First-principles data

Q: What does PBE0-D3(BJ)//ωB97X-D3(BJ) give for the gas-phase dissociation TaMeCl4 → TaMeCl3 + Cl (remark: not checked against measurements)?
A: The bond dissociation energy at 0 K is 3.85 eV.